Computed values

HSE06 hybrid DFT predicts that normal Si-O bond near the interface of a-SiO2 on a-InGaZnO4 (0.1 Å into the amorphous InGaZnO4 from interface 2, total charge 0, reaction: Si-O + HF → Si-F + H-O) (remark: one path at one site in one model; may include a change elsewhere in the stack; not checked against measurements) has an EIS − E(site⁰) − E(HF, gas) of 0.17 eV, a ΔETS vs. neutral site + HF(g) of 1.59 eV and a final-state energy relative to the isolated neutral site and gas-phase HF of 0.45 eV.
RPBE gives a (31-43) twin boundary in hcp rhenium (remark: not checked against measurements) a W_sep of 4.92 J/m^2.
r2SCAN+rVV10 predicts that hexafluoroacetylacetone (enol) adsorbed on amorphous SiO2 with 4.1 OH per nm² (0.69 intact molecules per nm²) (remark: one small patch, and a learned potential made the glass; the surface is metastable, as it has a lower form) has a minimum H-bond length, surface O-H···O (H···acceptor distance) of 1.84 Å, a largest change in C-F bond length on adsorption of 0.021 Å, a largest change in O-H bond length on adsorption of -0.014 Å and a largest-magnitude change in C-C bond length on adsorption (signed) of -0.013 Å.
CCSD(T)//ωB97X-D3(BJ) predicts that the gas-phase dissociative electron attachment e⁻ + SiEtF → SiEt⁻ + F (remark: not checked against measurements) has a thermodynamic threshold energy at 0 K of 5.40 eV.
RPBE predicts that hcp Pb (P63/mmc) (remark: not checked against measurements; the phonons aren't converged; the lattice has imaginary phonons at 295 K in one or more functionals) has a λe-ph of 1.60, an a-axis transport EPC constant of 1.40, a λtr along the c axis of 1.38 and an ωln (log-averaged phonon frequency) of 4.33 meV. Measurements on Pb (phase not stated) find an electron–phonon coupling constant of 1.55 (empirical value).
r2SCAN meta-GGA predicts that a Ga atom (bonded to 5 O; to 4 O without the defect; 2.42 Å from the defect) at an O vacancy holding one H (charge -1; as H on metal; the missing O was bonded to 2 In and 2 Ga; nearest metals Ga at 2.1 Å, In at 2.4 Å, Ga at 2.4 Å, In at 2.8 Å and In at 3.2 Å) in InGaZnO4 (amorphous, quench rate = 270 K/ps) (remark: not checked against measurements; a learned potential made the glass; it may ionize in a larger cell; metals trap two of the electrons, and in HSE06 such forms are almost never as stable as charge +1; includes a lasting rearrangement of the glass; without the cell's charged background, about 0.2 eV higher per unit of positive charge; with the core hole its sign may differ) has a Ga 1s XPS binding energy shift (initial-state approximation) referenced to the mean of all Ga sites in the defect-free film of -0.22 eV and an initial-state ΔBE(Ga 1s) vs. the same atom without the defect of -0.09 eV.
PBE0-D3(BJ) predicts that the gas-phase reaction HfCl2(NH2)2 → HfCl(NH2)2 + Cl (remark: not checked against measurements) has a bond dissociation enthalpy, ΔH_298 of 511.7 kJ mol⁻¹ and an entropy of reaction, ΔS_rxn (T = 298 K, P = 1 bar) of 133 J/(mol K).
detailed balance with unit sticking on rev-vdW-DF2 predicts that W(110) with adsorbed SiHBr3 (remark: this method missed its lab check on binding energies; some starts fell apart, so it may be short-lived) has a log10(k_des/s⁻¹) at 200 °C of 7.3, a log10(k_des/s⁻¹) at 300 °C of 8.8 and a log10(k_des/s⁻¹) at 400 °C of 9.9.